| Formula | Symmetry | Case | Functional | Remark | Ea of the net-transport (non-tracer) diffusivity of Os at 300 °C [eV] | log10 D_Os (cm²/s) at 100 °C, net transport, not tracer | log10 D_Os (cm²/s) at 300 °C, net transport, not tracer | log10 D_Os (cm²/s) at 400 °C, net transport, not tracer |
|---|---|---|---|---|---|---|---|---|
| AlOs | Pm-3m | Al excess of 0.2 at.% | PBEsol + transition-state theory with r2SCAN vibrations | the same calculation in r2SCAN missed its lab check on diffusion in compounds; a lower path may exist | 3.66 | -52.9 | -35.6 | -30.9 |